Calculated properties

HSE06 + SOC gives electrons as charge carriers in potassium cuprate(III) (KCuO2) in Cmcm a Seebeck coefficient at 600 K (doping 1e+18 per cm³) of -757 μV/K, a Seebeck coefficient at 600 K (doping 1e+19 per cm³) of -558 μV/K, a Seebeck coefficient at 600 K (doping 1e+20 per cm³) of -362 μV/K and a Seebeck coefficient at 600 K (doping 1e+21 per cm³) of -183 μV/K. r2SCAN + SOC predicts that electrons in Ba3SrTa2O9 in P63/mmc has a Seebeck coefficient at 600 K (doping 1e+18 per cm³) of -722 μV/K, a Seebeck coefficient at 600 K (doping 1e+19 per cm³) of -524 μV/K, a Seebeck coefficient at 600 K (doping 1e+20 per cm³) of -330 μV/K and a Seebeck coefficient at 600 K (doping 1e+21 per cm³) of -151 μV/K.